We ran transition-state theory on optB88-vdW//r²SCAN+rVV10 on HfCl4 adsorbed on a full inhibitor layer of FC6H4NH2 (bound by FC6H4NH2 + OH* → C6H5NF* + H2O; 3.3 per nm²) on a-HfO2 with an OH site density of 6.7 sites/nm² (1.19 nm² cell, gas at 10 Pa) (remark: not checked against measurements; it binds more strongly between the inhibitors; one patch of a glass that a learned potential made; rates may be too high at low temperature; with estimated vibrations) and found that its common logarithm of the fraction of sites occupied by the intact molecule at equilibrium at 250 °C, disregarding reactions is -6.3.
When the reaction Ru(CO)3(tmm·H)* + H2 → RuH(CO)3* + tmm·H2 on TiN(111), with a full layer of O in the places of the next N, and H on one O in three, carrying the product of O-H* + Ru(tmm)(CO)3 → O-Ru(CO)3(tmm·H)* (0.93 nm² cell) is calculated with RPBE//r²SCAN+rVV10 (remark: not checked against measurements; the precursor's own reaction is doubtful; the reference surface relaxed to a lower form), the ΔE_rxn (separated reactants → separated products) is -0.57 eV and the reaction energy between isolated reactants and isolated products, surface annealed is -0.93 eV.
When the reaction O-H* + MoO2Cl2 → O-MoO2Cl* + HCl at a full inhibitor layer of (dimethylamino)dimethyl(octyl)silane (bound by SiMe2(nOct)(NMe2) + H* → SiC10H23* + C2H7N; 2.8 per nm²), less one molecule per cell, on a-SiO2 with an OH site density of 4.1 sites/nm² (1.45 nm² cell, gas at 10 Pa) is calculated with transition-state theory on r²SCAN+rVV10 (remark: not checked against measurements; one patch of a glass that a learned potential made; the reference layer relaxed to a lower form; the slab has a lower form; with estimated vibrations), the log10 of the net turnover frequency in s⁻¹ at 250 °C, neglecting competing reactions is -3.6, the log10 of the net turnover frequency in s⁻¹ at 400 °C, neglecting competing reactions is -3.1 and the log10 of the net turnover frequency in s⁻¹ at 550 °C, neglecting competing reactions is -2.7.
When the reaction Ru(tmm)(CO)3 → Ru(tmm)(CO)2* + CO* (Ru(tmm)(CO)3 = tricarbonyl(trimethylenemethane)ruthenium) at a full inhibitor layer of butanethiol (bound by BuSH → C4H9S* + ½ H2; 6.1 per nm²) on bare W(110) surface (1.48 nm² cell) is calculated with optB88-vdW//r²SCAN+rVV10 (remark: not checked against measurements; the inhibitors move aside, over an unknown barrier; the top may be a constrained point on the way into the layer), the transition-state energy relative to the separated reactants is 6.00 eV and the change in transition-state energy on inhibition, inhibited minus uninhibited, most favourable site on each surface is 10.56 eV.